elementary step CHC(CH)O* + * → CHCO* + CH* on Ru(10$\bar{1}$5) by RPBE//rev-vdW-DF2 (remark: not checked against measurements) → Δ$_r$E for separately adsorbed species -0.58 eV
decomposition of surface-bound Mo(CH$_2$CHCH$_2$) to surface-bound Mo(CH$_2$CCH$_2$) and hydrogen adatom on Mo(321) by r²SCAN+rVV10//rev-vdW-DF2 (remark: this method puts whole depositions too far uphill) → Δ$_r$E for separately adsorbed species -0.19 eV